DFT results

Calculations on a Zn atom (bonded to 3 O; to 4 O without the defect; 2.06 Å from the defect) at an O vacancy (charge 0; the missing O was bonded to 2 In and 2 Zn; nearest metals In at 1.8 Å, Zn at 2.0 Å, Zn at 2.1 Å, In at 2.4 Å and Zn at 3.2 Å) in amorphous oxide with a metal composition of In:Ga:Zn = 3:1:1 with LAK on r2SCAN geometries (remark: such values missed their lab check; a learned potential made the glass) yield a C_Q(⁶⁷Zn) of 24.3 MHz. Calculations on MoBr3 adsorbed on Mo/Si-terminated tetragonal MoSi2(110) with detailed balance with unit sticking on rev-vdW-DF2 (remark: this method missed its lab check on binding energies) yield a log10 of the desorption rate constant in s⁻¹ at 200 °C of -35.7, a log10 of the desorption rate constant in s⁻¹ at 300 °C of -26.3 and a log10 of the desorption rate constant in s⁻¹ at 400 °C of -19.7. Calculations on a stack of orthorhombic HfO2(100) on amorphous Al2O3 (interface 2) with HISS (remark: one small model of the interface; the same calculation in HSE06 missed its lab check) yield a valence band offset (VBM of orthorhombic HfO2 less that of amorphous Al2O3) of -0.49 eV and a conduction band offset (CBM of amorphous Al2O3 less that of orthorhombic HfO2) of 0.09 eV. With harmonic transition-state theory on rev-vdW-DF2, we obtain for PO* → O* + P* on Ir(211) (remark: this method missed its lab check on barriers) a log10 of the forward rate constant in s⁻¹ at 200 °C of 4.7, a log10 of the forward rate constant in s⁻¹ at 300 °C of 6.1, a log10 of the forward rate constant in s⁻¹ at 400 °C of 7.0 and a log10 of the reverse rate coefficient in s⁻¹ per surface site at 300 °C, for unit coverages of the reacting species of 2.3.